| compound | symmetry | method | unit-cell parameter a [Å] | b [Å] | lattice parameter c [Å] | crystal density [g cm⁻³] | avg. NN distance r$_{NN}$ [Å] | conventional unit cell angle β [°] |
|---|---|---|---|---|---|---|---|---|
| InGaSe2 | Pm | PBE+D3(BJ) | 6.758 | 3.886 | 8.430 | 5.328 | 2.513 | 105.4 |